Computed values

Compound; Symmetry; System; Theory; Remark; Result
RuAl; Pm3̄m, cubic; substrate-free layer, 1.05 nm thick, parallel to the (110) plane, 5 atomic layers, with 7.9 N atoms/nm² adsorbed in an ordered layer on the top face; PBEsol on rescaled r²SCAN geometries; functionals differ widely on its moments; density of states at the Fermi energy per conductor atom 0.890 states/(eV atom)
Ru; P6₃/mmc, hexagonal; suspended 0.94 nm diameter [21̄1̄0]-oriented nanowire, 14 atoms per repeat; PBEsol + non-self-consistent spin-orbit coupling on rescaled r²SCAN geometries; "functionals differ widely on its moments; its moments gain little, and may vanish with more k-points"; DOS at E_F 1.62 states/(eV atom)